DFT results

1. Al₂In₂AsSb₃ (space group Cmm2): PBE+D3(BJ) mixing energy relative to In₄AsSb₃ and Al₄AsSb₃ in the P4̄3m structure 9.177 meV/atom, highest phonon frequency at q = 0 for the cell used in the calculation 321.2 cm-1